Computed values

| formula | symmetry | functional | remark | result |
|---|---|---|---|---|
| magnesium tin zinc oxide MgSn3Zn2O6 | Pm | PBE+D3(BJ) | doubtful | directionally averaged hole effective mass (harmonic mean) 1.466 m_0 |
| H2ZnSO5 | P-1 | PBEsol+D3(BJ) | doubtful: the differences between the cells may be largely numerical noise or rounding | CBM effective mass 0.47 m_0 |